Calculated properties

At the PBEsol level, Co3 Fe2 Ni3 [P4mm, tetragonal] (under uniaxial strain of +0.5% in the [001] direction) shows a V/N of 10.6 A^3/atom.